First-principles data

crystal & system & theory & result \\
\hline
bare m-HfO$_2$($\bar{1}$11) surface & recoil ejection of O from the surface, outermost surface O, 2-fold coordinated to Hf, one run after a 10.97 eV kick straight out along the normal, lateral cell area 1.31 nm², 0 K & r2SCAN molecular dynamics & kinetic energy of the O along the normal (at 4.82 fs) 9.11 eV; kinetic energy of the O along the normal (at 10.41 fs) 6.00 eV; kinetic energy of the O along the normal (at 16.16 fs) 3.91 eV; kinetic energy of the O along the normal (at 24.59 fs) 2.72 eV; kinetic energy of the O along the normal (at 34.21 fs) 2.08 eV; kinetic energy of the O along the normal (at 44.91 fs) 1.63 eV \\
α-cristobalite SiO2(101) with 4.9 Si-CH3 per nm² & recoil ejection of O from the surface, PKA: O with 2 O–Si bonds to the surface, depth from topmost atom: 2.45 Å, E$_{PKA}$ = 11.92 eV, direction: outward normal, cell: 1.63 nm², temperature: 0 K, one trajectory & r2SCAN molecular dynamics & kinetic energy of the O along the normal (at 78.77 fs) 0.38 eV; kinetic energy of the O along the normal (at 102.56 fs) 0.36 eV; kinetic energy of the O along the normal (at 127.67 fs) 0.34 eV; kinetic energy of the O along the normal (at 151.67 fs) 0.31 eV \\